First-principles data

## NH$_{2}$ on CH$_{2}$CHCH$_{2}$-precovered Ir(211) (1.8 CH$_{2}$CHCH$_{2}$/nm²), lateral cell area: 1.09 nm²
rev-vdW-DF2 results
net Bader charge on the adsorbate: -0.26 e
work function change on adsorption: -0.20 eV
highest harmonic wavenumber of the adsorbate: 3452 cm-1

## Ru(Me-amd)2(CO)2 adsorbed on Ru(10-15) precovered with 23.6 B per nm², 1.69 nm² cell, Me-amd: N,N'-dimethylacetamidinate
rev-vdW-DF2 results
remark: the search may have missed a lower arrangement of the layer
net Bader charge on the adsorbate: -1.37 e
work function change on adsorption: -0.90 eV
highest harmonic wavenumber of the adsorbate: 3052 cm-1

## O2 adsorbed on Rh(211) precovered with 1.7 (Cp) per nm², 1.78 nm² cell
rev-vdW-DF2 results
remark: it may split as it lands; the search may have missed a lower arrangement of the layer
net Bader charge on the adsorbate: -0.73 e
work function change on adsorption: 0.20 eV
highest harmonic wavenumber of the adsorbate: 729 cm-1